First-principles data

rev-vdW-DF2//r2SCAN+rVV10 run on chlorinated monoclinic HfO2(-111) surface with 2.3 terminal and 6.9 bridging Cl atoms per nm², tricarbonyl(2,3-dimethylbutadiene)ruthenium adsorbed, slab cell with a surface area of 1.31 nm² (remark: not checked against measurements; includes the strain of a crowded layer) finished: E_ads of the molecule (negative = bound) = -0.52 eV